DFT-PBE gives the TiRuGe (001) surface (P4/nmm) (18.2 Å thick) a work function of 3.86 eV. DFT-PBE gives the (110) surface of TiNiSi (F-43m) (5.9 Å film) a work function of 4.18 eV. DFT-r2SCAN predicts that the (100) surface of PdNiGe2 (Pmn21) (3.5 Å film) has a work function of 5.02 eV. PBE+rVV10L gives a (111)-oriented slab of cobalt metal (ca. 8 Å thick, outermost cobalt exchanged for ruthenium) a work function of 5.33 eV. DFT-PBEsol gives the (10-10) surface of MoNbAs2 (P-3m1) (5.8 Å film) a work function of 4.63 eV. DFT (LDA) predicts that the tetragonal moly disilicide (001) surface (11.7 Å thick) has a work function of 4.67 eV. Experimentally, MoSi2 (I4/mmm) has a work function of 4.73 eV. DFT-PBEsol predicts that the Nb2AsP (010) surface (Imm2) (5.1 Å thick) has a work function of 4.46 eV. DFT (LDA) predicts that Al substituting for Ge in a sheet of SnGeSSe3 (25% Al) (remark: doubtful) has a work function of 6.11 eV. DFT-PBE predicts that a (100)-oriented slab of iridium(IV) oxide (approximately 11 Å thick) has a work function of 6.17 eV. revPBE gives the AuCd3 (111) surface (Pm-3m) (9.8 Å thick) a work function of 4.15 eV. DFT-PBE predicts that the tungsten digermanide (001) surface (I4/mmm) (12.4 Å thick) has a work function of 4.46 eV. PBE+D3(BJ) gives a 2D slab of HfZrTiSe6 (Cm) (2 ML) a work function of 5.33 eV. revPBE predicts that a (010) film of NbWMo (about 9 Å thick (on the ordered crystal's own axes), with Co for the outermost Mo) has a work function of 3.85 eV. DFT-r2SCAN predicts that the body-centered cubic elemental potassium (111) surface (21.2 Å thick) has a work function of 2.15 eV. In experiments on K (Im-3m), the work function is 2.2 eV (value at 0 K). PW91 gives the neutral In vacancy (4-fold site) in a sheet of In2GaSe4 (28-atom simulation cell) (remark: doubtful) a work function of 5.10 eV. DFT-PBEsol gives the Au3Ag (010) surface (C2/m) (7.2 Å thick) a work function of 4.86 eV.